Calculated properties

cubic La4Nb6O19 [#197]
functional: r²SCAN
remark: the magnetic order is undecided
largest atom-resolved magnetic moment: 0.13 μB
saturation magnetic polarisation J_s: 0.06 T